Calculated properties

At the Stillinger-Weber (force field) level, rhombohedral HgZn3Se3Te (space group R3m) shows a lowest optical-branch frequency at the BZ center (negative for an imaginary mode) of 36.23 cm-1.

According to r2SCAN, gallium mononitride (biaxially strained by +3% in the (11-20) plane) has a lowest optical-branch frequency at the BZ center (negative for an imaginary mode) of 140.9 cm-1, an average ε∞ of 5.686, a mean κ_lat (T = 300 K) of 152.2 W/m·K, a phonon thermal conductivity κph in the plane normal to c at 300 K of 158.1 W/m·K, a c-axis κ_lat at 300 K of 140.5 W/m·K and an average lattice thermal conductivity of the isotopically pure crystal at 300 K of 195.7 W/m·K. Experimentally, GaN (P63mc) has a thermal conductivity of 2 W/(cm K) (single crystal, 1e+18 carriers per cm³, in the basal plane, 298 K, n-type, laser flash). Experimentally, unstrained GaN (P63mc) has an electronic permittivity of 5.35, a thermal conductivity of 2 W/(cm K) (approximate) and a thermal conductivity of 200 W/(m K) (along c).

At the BEEF-vdW level, triclinic CuAgIn2Se2Te2 (space group P1) ([010]–[100] shear strain: +2.25%) shows a lowest optical-branch frequency at the BZ center (negative for an imaginary mode) of 35.21 cm-1.

At the PBEsol level, cubic TiPtSi (space group F-43m) (at p = 4 GPa) shows a lowest optical-branch frequency at the BZ center (negative for an imaginary mode) of 269.1 cm-1, a mean κ_lat (T = 300 K) of 36.97 W/m·K and an average lattice thermal conductivity of the isotopically pure crystal at 300 K of 38.80 W/m·K.

At the PBEsol level, PdPt5Ag2 (space group Immm) (+1.6% uniaxial strain along [001], other dimensions held) shows a lowest optical-branch frequency at the BZ center (negative for an imaginary mode) of 73.27 cm-1.

At the LDA level, zinc-blende cadmium(II) selenide (space group F-43m) ([110] axis strained uniaxially by +1.5%) shows a lowest optical-branch frequency at the BZ center (negative for an imaginary mode) of 174.2 cm-1.

According to SevenNet-l3i5 (machine-learned potential), Heusler Ru2MnGa (space group Fm-3m) (remark: not the ground state) has a lowest optical-branch frequency at the BZ center (negative for an imaginary mode) of -45.56 cm-1.

According to PBEsol, tetragonal Cr2Mn3Al (space group P4/mmm) (at p = 20 GPa) has a lowest optical-branch frequency at the BZ center (negative for an imaginary mode) of 147.3 cm-1.

According to r2SCAN, tetragonal Mn4Al3GaGe4 (space group I4mm) has a lowest optical-branch frequency at the BZ center (negative for an imaginary mode) of 102.3 cm-1.

According to rev-vdW-DF2, delta-AuSn has a lowest optical-branch frequency at the BZ center (negative for an imaginary mode) of 47.89 cm-1.

According to r2SCAN+D3(BJ)-ATM, tetragonal CsK4CuO2Se (space group P4/mmm) ([001] axis strained uniaxially by -0.75%) has a lowest optical-branch frequency at the BZ center (negative for an imaginary mode) of 52.81 cm-1, an average ε∞ of 3.215 and an orientationally averaged refractive index in the long-wavelength limit of 1.793.

According to SevenNet-0 (machine-learned potential), orthorhombic V3Pb (space group Cmcm) (at the lattice parameters of Ti3Pb) (remark: doubtful) has a lowest optical-branch frequency at the BZ center (negative for an imaginary mode) of -37.25 cm-1.

According to r2SCAN, monoclinic NaLiCdO2 (space group C2/m) (+2.25% biaxial strain in (001), no Poisson relaxation) has a lowest optical-branch frequency at the BZ center (negative for an imaginary mode) of 51.68 cm-1.

According to HSE06, tetragonal CaIrSn (space group P4/nmm) (biaxially strained by -1.5% in the (001) plane) has a lowest optical-branch frequency at the BZ center (negative for an imaginary mode) of 94.29 cm-1.

According to PBEsol, orthorhombic CaSrGaSi (space group Amm2) has a lowest optical-branch frequency at the BZ center (negative for an imaginary mode) of 112.2 cm-1, an electron-phonon mass enhancement parameter λ of 0.228 and an average distance an electron travels between collisions at 300 K of 7.265 nm.

According to PBEsol, MgGeN2 (space group R3m) (+1% uniaxial strain along [0001], other dimensions held) has a lowest optical-branch frequency at the BZ center (negative for an imaginary mode) of 151.2 cm-1.